DFT results

Within r2SCAN+rVV10, an orthorhombic (Pca2_1) ZrO2(001) ferroelectric capacitor with Ti-terminated TiN(111) electrodes at zero bias (10 cation planes thick, rock-salt TiN strained to fit the film, abrupt single-domain model, polarization counted from cubic fluorite) (remark: this method missed its lab check; a band edge is near the Fermi level in r2SCAN+rVV10, so carriers may spill into the film; includes any change in the interface's bonding) is found to have an effective screening length of 0.066 Å.